{"formula": "InNiSc2", "sg": "#123", "case": "neutral native Sc interstitial, 32-atom cell, chemical potentials of the pure elements", "xc": "PET-OMAD-S (machine-learned potential)", "energy of formation [eV]": 3.3}
{"formula": "GaMg3(11-20) surface", "sg": "#187", "case": "6.4 Å slab", "xc": "HISS", "remark": "doubtful: it includes the strain energy of another functional's geometry", "surface energy per unit area [J/m^2]": 0.7}
{"formula": "Ru2NbZr(1 1 0) surface", "sg": "#225", "case": "6.7 Å slab", "xc": "DFT (PBEsol)", "remark": "doubtful", "density of states within about 0.2 eV of the Fermi energy [states/eV per atom]": 0.772}
{"formula": "NiSi (nickel monosilicide)", "sg": "#59", "case": "(1 1 0) facet, 8.8 Å slab", "xc": "WC", "remark": "doubtful: it includes the strain energy of another functional's geometry", "surface energy per unit area [J/m^2]": 1.1}
{"formula": "Sr8Si3GeO16", "sg": "#1", "xc": "hybrid DFT (HSE06)", "density [g/cc]": 4.609, "mean nearest-neighbour (NN) spacing [angstrom]": 1.890, "cell parameter a [angstrom]": 5.741, "b-axis lattice constant [angstrom]": 7.135, "c [angstrom]": 9.818, "average distance between Si and its 4 nearest neighbours [angstrom]": 1.637}
{"formula": "ordered Sc0.8Ga0.2N", "sg": "#71", "xc": "SCAN+rVV10", "remark": "doubtful: it includes the strain energy of another functional's geometry", "formation energy per atom [eV/atom]": -1.8}
{"formula": "SrBiCuS3", "sg": "Cmcm", "xc": "DFT (PBEsol)", "median ħω of optical transitions [eV]": 4.137}
{"formula": "Ni6TiGe", "sg": "#123", "case": "Fe incorporated on the Ni sublattice (next to 8 Ni and 4 Ti), site fraction 1/24", "xc": "DFT (PBEsol)", "density of states within about 0.4 eV of the Fermi energy [states/eV per atom]": 0.648, "spin polarisation of the electronic states near the Fermi level [%]": -13.75, "total spin magnetic moment of the cell [μ_B]": 2.05, "largest local spin magnetic moment μ_spin [μ_B]": 1.461}
{"formula": "Zr8Sc", "case": "film, in (001) orientation,, film thickness ~9 Å", "xc": "hybrid DFT (HSE06)", "theoretical VBM–CBM gap [eV]": 0.0}
{"formula": "CoWZrSi2", "sg": "#119", "case": "Mn incorporated on the W sublattice, site fraction 1/5", "xc": "DFT (PBEsol)", "density of states within about 0.4 eV of the Fermi energy [states/eV per atom]": 0.857, "spin polarisation of the electronic states near the Fermi level [%]": -19.45, "total spin magnetic moment of the cell [μ_B]": 6.176, "largest local spin magnetic moment μ_spin [μ_B]": 1.931}
{"formula": "NiTi2", "sg": "#63", "xc": "OFR2", "remark": "doubtful: it includes the strain energy of another functional's geometry", "formation energy per atom [eV/atom]": -0.3, "measured": "NiTi2 (Fd-3m): formation enthalpy -20 kcal/mol, or -0.289 eV/atom (298 K)"}
{"formula": "Sn2TiZrSe8", "sg": "#156", "case": "neutral Se-site vacancy (site 8 of 8), 48 atoms/cell", "xc": "DFT (LDA)", "remark": "doubtful: the moment doesn't fit the electron count, so bands are partly filled on this k-mesh", "total spin magnetic moment of the cell [μ_B]": 1.126, "largest local spin magnetic moment μ_spin [μ_B]": 0.164}
{"formula": "Y2Ba2TeSe3H2", "sg": "#69", "xc": "hybrid DFT (HSE06)", "density [g/cc]": 4.931, "mean nearest-neighbour (NN) spacing [angstrom]": 2.700, "cell parameter a [angstrom]": 8.627, "b-axis lattice constant [angstrom]": 11.14, "c [angstrom]": 11.48, "average distance between Se and its 2 nearest neighbours [angstrom]": 2.780}
{"formula": "Pb6Mg2Te5SSe2", "sg": "#1", "xc": "DFT (PBEsol)", "volume per atom [Å3/atom]": 29}
{"formula": "Ba2CuO3", "sg": "Immm", "case": "Zr substituting for Ba, 1 in 10", "xc": "PET-OMat-S (machine-learned potential)", "substitution energy E_sub [eV]": -2.0}
{"formula": "In6Zr5Y(0 0 1) surface", "sg": "#71", "case": "6.7 Å slab", "xc": "DFT (r2SCAN)", "mean nearest-neighbour (NN) spacing [angstrom]": 3.133, "film thickness (nucleus to nucleus) [angstrom]": 4.730, "min. internuclear distance [angstrom]": 3.071}
{"formula": "AgScSrSSe2", "sg": "#63", "xc": "DFT (PBEsol)", "formation energy per atom [eV/atom]": -1.5}
{"formula": "TaZr5Ge4", "sg": "#83", "case": "Sb incorporated on the Ge sublattice, site fraction 1/12", "xc": "DFT (r2SCAN)", "density of states within about 0.4 eV of the Fermi energy [states/eV per atom]": 0.578}
{"formula": "Sc5Ge2Te2", "sg": "Cmce", "case": "neutral Sc-on-Ge antisite, 36-atom cell", "xc": "DFT (r2SCAN)", "density of states within about 0.4 eV of the Fermi energy [states/eV per atom]": 0.835}
{"formula": "CaGeO3 perovskite", "sg": "Pnma", "case": "(001) surface, 7.9 Å film", "xc": "DFT (r2SCAN)", "remark": "doubtful: it includes the strain energy of another functional's geometry", "surface energy per unit area [J/m^2]": 1.3}
{"formula": "BaGaAlTe4", "case": "(100) film, about 8 Å thick (on the ordered crystal's own axes)", "xc": "PBEsol+D3", "ionisation energy [eV]": 5.3}
{"formula": "Zn2Hg2S3Se", "sg": "#6", "case": "neutral S-site vacancy (site 1 of 3), 32 atoms/cell", "xc": "GW (G₀W₀@r2SCAN)", "theoretical largest energy gap near the Fermi level [eV]": 1.995, "theoretical occupied-unoccupied gap [eV]": 1.995}
{"formula": "ordered Ge0.8Si0.2(1 0 0) surface", "sg": "#12", "case": "H-passivated thin film, t = 11.5 Å", "xc": "vdW-DF", "ionisation energy [eV]": 4.7}
{"formula": "Zn3CuHf4(1 1 0) surface", "sg": "#123", "case": "4.6 Å slab", "xc": "DFT (PBEsol)", "remark": "doubtful", "density of states within about 0.2 eV of the Fermi energy [states/eV per atom]": 0.996}